Simulation summary

When the reaction Cl* + MoO2Cl2 → MoO2Cl3* (bound by one of its O in the place of that Cl) on chlorinated monoclinic HfO2(-111), with 2.3 terminal Cl and 6.9 bridging Cl per nm² (1.31 nm² cell) is calculated with rev-vdW-DF2//r²SCAN+rVV10 (remark: not checked against measurements; includes the strain of a crowded layer), the reaction energy with the products still adsorbed, referenced to the separated reactants is -0.34 eV.